DFT results

formula & space group & theory & bulk modulus [GPa] \\
\hline
InGa$_3$P$_3$As & #6 & r2SCAN meta-GGA & 78 \\
Mg$_6$Bi$_2$N & #225 & MACE-MPA-0 (machine-learned potential) & 45 \\
LaCoPdP2 & P4/nmm & PET-OMat-S (machine-learned potential) & 134 \\
Sc$_2$Ni$_3$SnGe & #6 & MACE-MPA-0 (machine-learned potential) & 120 \\
Ca$_4$IrRh$_2$PtSi$_4$ & #6 & MACE-MPA-0 (machine-learned potential) & 79 \\
KAgC$_2$ & #123 & GGA-PBEsol & 34 \\
Cu$_2$Ag$_2$Al$_3$ & #1 & PET-MAD-S 1.6 (machine-learned potential) & 96 \\
TiCu$_2$Ge & #123 & HSE06 hybrid DFT & 130 \\